indium(III) selenide (In2Se3) [Cc, No. 9] by HSE06 + SOC -> σ/τ (undoped, best-conducting axis, 900 K) 0.00087 ×10¹⁸ per Ω m s, σ/τ (no doping, second principal direction, T = 900 K) 0.00067 ×10¹⁸ per Ω m s, undoped conductivity-to-relaxation-time ratio in the third most conductive principal direction at 900 K 0.00064 ×10¹⁸ per Ω m s